Computed values

Nb$_{3}$SbS$_{6}$ [P$\bar{6}$2m] | DFT (r2SCAN) | ρ: 4.80 g/cm^3 | energy above the convex hull of competing phases: 103 meV atom⁻¹ | cohesive energy per atom: 4.97 eV atom⁻¹ | Fermi-level density of states: 0.15 per eV per atom
Ti$_{2}$SnC [R3m] | DFT-PBEsol | ρ: 6.45 g/cm^3 | Fermi-level density of states: 0.40 per eV per atom [measured: Ti2SnC (P63/mmc): density 6.36 g/cm³]
BaSc$_{2}$Si$_{3}$O$_{10}$ [P2$_{1}$/m] | DFT (r2SCAN) | ρ: 3.93 g/cm^3 | energy above the convex hull of competing phases: -7 meV atom⁻¹ | cohesive energy per atom: 6.67 eV atom⁻¹
GeF$_{3}$ [R$\bar{3}$] | r²SCAN+rVV10 | ρ: 4.16 g/cm^3 | cohesive energy per atom: 4.13 eV atom⁻¹
LaInTe$_{2}$ [R$\bar{3}$m] | r²SCAN+rVV10 | ρ: 5.79 g/cm^3 | energy above the convex hull of competing phases: 113 meV atom⁻¹ | cohesive energy per atom: 4.19 eV atom⁻¹
KCu2NbS4 [Ama2] | DFT (r2SCAN) | ρ: 3.41 g/cm^3 | energy above the convex hull of competing phases: -8 meV atom⁻¹ | cohesive energy per atom: 4.36 eV atom⁻¹
Be$_{4}$TlAs$_{3}$ [P4/mmm] | DFT (r2SCAN) | ρ: 5.54 g/cm^3 | cohesive energy per atom: 3.38 eV atom⁻¹ | Fermi-level density of states: 0.01 per eV per atom
K$_{3}$WO$_{3}$(PO$_{4}$) [C2/m] | DFT (r2SCAN) | ρ: 3.97 g/cm^3 | energy above the convex hull of competing phases: -11 meV atom⁻¹ | cohesive energy per atom: 5.25 eV atom⁻¹